{"formula": "otherwise H-covered Si(111)", "case": "band of the symmetric Si-Cl stretch of Cl bonded to Si (mixed with the Si-Si stretch of SiH bonded to two Cl and Si; one mode per cell) at the reacting site after the step SiH2Cl2(g) → SiHCl2* + H* (at two neighbouring top atoms (bare Si and bare Si)), 1.2 nm² cell", "xc": "PBEsol", "remark": "not checked against measurements; the product may have lower forms; rough, from few k-points", "infrared band strength per cell, summed over the two in-plane axes [km/mol]": 21}